DFT results

Calculations on TlNpSnBr6 (P-31c) with r2SCAN+rVV10 yield a magnetization of 0.14 T.
Calculations on InPuCl4 (C2/c, no. 15) with r2SCAN+rVV10 yield a magnetization of 0.32 T.
With r2SCAN meta-GGA, we obtain for Hf3Fe8Ir (R3m, no. 160) a magnetization of 1.25 T and a spin polarization at the Fermi level of -33 %.
Calculations on Co5NiPt4 (Pmmm, no. 47) with r2SCAN meta-GGA yield a magnetization of 1.13 T and a spin polarization at the Fermi level of -52 %.
With r2SCAN+U, we obtain for Li3Cu4FeO8 (C2/m, no. 12) a magnetization of 0.73 T and a spin polarization at the Fermi level of -90 %.
Calculations on Y2TaNbGe2 (P-4m2, no. 115) with r2SCAN meta-GGA yield a magnetization of 0.12 T and a spin polarization at the Fermi level of 37 %.
Calculations on Ti2Fe3Ge (P63/mmc) with r2SCAN meta-GGA yield a magnetization of 0.60 T and a spin polarization at the Fermi level of 34 %.
Measurements on Fe2B (I4/mcm) find a saturation magnetisation of 1.51 T (293 K). With r2SCAN meta-GGA, we obtain for Fe2B (Fddd, no. 70) a magnetization of 2.00 T and a spin polarization at the Fermi level of -53 %.
Calculations on NH4V(NH3)O(PO4) (P21) with r2SCAN+U+rVV10 yield a magnetization of 0.086 T.
With r2SCAN meta-GGA, we obtain for bcc La a magnetization of 0.17 T and a spin polarization at the Fermi level of 37 %.
With r2SCAN meta-GGA, we obtain for Sc5InGa3 (P63/mcm, no. 193) a magnetization of 0.053 T and a spin polarization at the Fermi level of 27 %.
With r2SCAN meta-GGA, we obtain for Y2C (Fd-3m, no. 227) a magnetization of 0.080 T and a spin polarization at the Fermi level of 13 %.
With r2SCAN meta-GGA, we obtain for NiRh5Zn2B2 (P4/mbm) a magnetization of 0.14 T and a spin polarization at the Fermi level of -9 %.
Calculations on Ac6MnGe2S14 (P3, no. 143) with r2SCAN+rVV10 yield a magnetization of 0.10 T.
Calculations on Sc4ZrRh (C2/m, no. 12) with r2SCAN meta-GGA yield a magnetization of 0.017 T and a spin polarization at the Fermi level of 11 %.
Calculations on La5Mg4Sn (P4/mmm) with r2SCAN meta-GGA yield a magnetization of 0.009 T and a spin polarization at the Fermi level of 2 %.